Compound & Symmetry & Case & Theory & Remark & Ionization energy [eV] \\
\hline
Ga2TeSe & P3m1 & two-dimensional (2D) nanosheet, 4 layers & r²SCAN+D3(BJ) & doubtful & 4.33 \\